First-principles data

Crystal  Case  Method  Remark  Energy relative to the polar form [meV per 4-atom cell]
monolayer of SnS-type SiGeTe2 whose upper sublayer holds Si and Te and whose lower sublayer holds Ge and Te  in a form with the polar displacement turned along the zigzag axis, on the polar form's lattice  LDA  not checked against measurements; the gap closes, so it's sensitive to the k-mesh  12.03
SnS-type monolayer of Si2SeTe (Si and Se above, Si and Te below)  in a form with the polar displacement along the diagonal, on its own relaxed lattice  r2SCAN  not checked against measurements; the gap closes away from the polar form, so it's sensitive to the k-mesh  91.86
an SnS-type monolayer of SnGeSeTe (Ge and Se above, Sn and Te below)  in a form with no polar shift, on the polar form's lattice  LDA  not checked against measurements; the gap closes away from the polar form, so it's sensitive to the k-mesh  166.05
monolayer of SnS-type PbGeSe2 whose upper sublayer holds Ge and Se and whose lower sublayer holds Pb and Se  in a form with no polar shift, on its own relaxed lattice  r2SCAN+rVV10  not checked against measurements  139.54
an SnS-type monolayer of SnSiSSe (Si and S above, Sn and Se below)  in a form with no polar shift, on the polar form's lattice  r2SCAN+rVV10  not checked against measurements; the gap closes away from the polar form, so it's sensitive to the k-mesh  1104.74
monolayer SiGeSeTe adopting the SnS structure, with Si and Se located above Ge and Te  in a form with the polar displacement along the diagonal, on its own relaxed lattice  PBEsol  not checked against measurements; the gap closes away from the polar form, so it's sensitive to the k-mesh; the gap closes, so it's sensitive to the k-mesh  20.80